Simulation summary

Task: estimate the r²SCAN+rVV10 with HSE06 band edges result for AlOCl on BiITe (remark: this method failed a lab check: barrier for holes).
Answer: VBO (BiITe − AlOCl) 3.13 eV

Task: estimate the r²SCAN+rVV10 with HSE06 band edges result for ZrSeS on SnSe (remark: unreliable, as it has next to no gap; this method failed a lab check: barrier for holes).
Answer: VBO (SnSe − ZrSeS) 1.11 eV

Task: estimate the r²SCAN+rVV10 with HSE06 band edges result for the PbBi$_{2}$Te$_{4}$/SnSe$_{2}$ vdW heterojunction (remark: this method failed a lab check: barrier for holes).
Answer: VBO (SnSe$_{2}$ − PbBi$_{2}$Te$_{4}$) -0.806 eV

Q: What does r²SCAN+rVV10 with HSE06 band edges give for the CaFI/HfSSe vdW heterojunction (remark: this method failed a lab check: barrier for holes)?
A: The VBO (HfSSe − CaFI) is 0.821 eV.

Task: estimate the r²SCAN+rVV10 with HSE06 band edges result for the GaS/HgI$_{2}$ vdW heterojunction (remark: this method failed a lab check: barrier for holes).
Answer: VBO (HgI$_{2}$ − GaS) 0.370 eV

Task: estimate the r²SCAN+rVV10 with HSE06 band edges result for the Mo$_{x}$W$_{1-x}$Se$_{2}$ (x = 0.75)/PtSe$_{2}$ vdW heterojunction (remark: this method failed a lab check: barrier for holes).
Answer: VBO (PtSe$_{2}$ − Mo$_{0.75}$W$_{0.25}$Se$_{2}$) -0.292 eV

Task: estimate the r²SCAN+rVV10 with HSE06 band edges result for the PbI$_{2}$/Mo$_{x}$W$_{1-x}$Se$_{2}$ (x = 0.25) vdW heterojunction (remark: this method failed a lab check: barrier for holes).
Answer: VBO (Mo$_{0.25}$W$_{0.75}$Se$_{2}$ − PbI$_{2}$) 1.45 eV

Q: What does r²SCAN+rVV10 with HSE06 band edges give for the YOI/WSeTe vdW heterojunction (remark: this method failed a lab check: barrier for holes)?
A: The VBO (WSeTe − YOI) is 2.26 eV.